{"compound": "manganese vanadium oxide MnVO4", "space_group": "Cmcm, orthorhombic", "system": "-3% uniaxial strain parallel to [100]", "method": "LDA", "electronic density of states near the Fermi level (within about 0.4 eV) [states/eV per atom]": 0.427, "spin polarisation near the Fermi level [%]": -77.23, "highest spin moment of any atom [Bohr magnetons]": 1.921, "strain-induced change in total energy [meV atom⁻¹]": 5.485, "uniaxial stress (+ tensile, − compressive) [GPa]": -5.301}
{"compound": "scandium titanium nitride ScTiN2", "space_group": "P-3m1, trigonal", "method": "r2SCAN", "electronic density of states near the Fermi level (within about 0.4 eV) [states/eV per atom]": 0.252}
{"compound": "C2S4Zn", "space_group": "P21/c, monoclinic", "system": "-1% uniaxial strain parallel to [001]", "method": "LDA", "electronic density of states near the Fermi level (within about 0.4 eV) [states/eV per atom]": 0.252}
{"compound": "Nb2S5Se2TeW2", "space_group": "Pm, monoclinic", "system": "sheared by +3.38% between the [010] and [100] axes", "method": "GFN1-xTB (tight binding)", "remark": "doubtful: it relaxed to a cell whose proportions differ from the given one's by over 8%", "electronic density of states near the Fermi level (within about 0.4 eV) [states/eV per atom]": 0.453, "strain-induced change in total energy [meV atom⁻¹]": 2.883, "shearing stress (τ) [GPa]": 1.602}
{"compound": "Zr5VN6", "space_group": "C2/m", "method": "r2SCAN", "electronic density of states near the Fermi level (within about 0.4 eV) [states/eV per atom]": 0.286, "spin polarisation near the Fermi level [%]": 3.04, "highest spin moment of any atom [Bohr magnetons]": 1.998}
{"compound": "rhodium platinum oxide RhPtO4", "space_group": "Pmmm, orthorhombic", "system": "under biaxial strain of -1.2% in the (001) plane", "method": "optB88-vdW", "electronic density of states near the Fermi level (within about 0.4 eV) [states/eV per atom]": 0.544}
{"compound": "hafnium zirconium niobium oxide Hf2ZrNbO8", "space_group": "Pmm2, orthorhombic", "method": "LDA", "remark": "doubtful", "electronic density of states near the Fermi level (within about 0.4 eV) [states/eV per atom]": 0.257}
{"compound": "tantalum niobium chromium carbide Ta4NbCr3C4", "space_group": "Pm, monoclinic", "system": "keeping the Ta4NbMo3C4 lattice", "method": "LDA", "electronic density of states near the Fermi level (within about 0.4 eV) [states/eV per atom]": 0.619}
{"compound": "Fe3CoPt3Ni5", "space_group": "Pmm2", "method": "LDA", "electronic density of states near the Fermi level (within about 0.4 eV) [states/eV per atom]": 0.961, "spin polarisation near the Fermi level [%]": -51.05, "highest spin moment of any atom [Bohr magnetons]": 2.995}
{"compound": "In", "space_group": "C2/m, monoclinic", "method": "PBEsol", "electronic density of states near the Fermi level (within about 0.4 eV) [states/eV per atom]": 0.473, "frequency of the highest optical mode at Γ in the computed cell [cm^-1]": 124.3}
{"compound": "Ru-Ir-Cu-Al compound RuIrCu6Al8", "space_group": "Cmmm, orthorhombic", "system": "+1% uniaxial strain parallel to [100]", "method": "PBEsol", "electronic density of states near the Fermi level (within about 0.4 eV) [states/eV per atom]": 0.305}
{"compound": "Co8GeSi3", "space_group": "Pm, monoclinic", "system": "magnetic moments reversed on every other (010) plane", "method": "PBE", "electronic density of states near the Fermi level (within about 0.4 eV) [states/eV per atom]": 1.082, "highest spin moment of any atom [Bohr magnetons]": 0.001, "total energy with respect to the ferromagnetically initialised solution [meV per Co atom]": 7.37}
{"compound": "IrO2", "space_group": "Pa-3", "method": "WC", "electronic density of states near the Fermi level (within about 0.4 eV) [states/eV per atom]": 0.618}
{"compound": "CsO6S2", "space_group": "Fd-3m, cubic", "method": "LDA", "electronic density of states near the Fermi level (within about 0.4 eV) [states/eV per atom]": 0.056}
{"compound": "zirconium titanium silicide ZrTi3Si4", "space_group": "Pmc21, orthorhombic", "system": "ordering with Pmc21 symmetry, 40% of pairs unlike", "method": "PBE", "electronic density of states near the Fermi level (within about 0.4 eV) [states/eV per atom]": 0.404}
{"compound": "hafnium titanium molybdenum nitride HfTi2Mo3N6", "space_group": "P3m1, trigonal", "system": "under biaxial strain of -0.8% in the (0001) plane", "method": "PBEsol", "electronic density of states near the Fermi level (within about 0.4 eV) [states/eV per atom]": 0.385, "strain-induced change in total energy [meV atom⁻¹]": 2.548, "average of the two in-plane principal stresses (tension taken as positive) [GPa]": -4.988}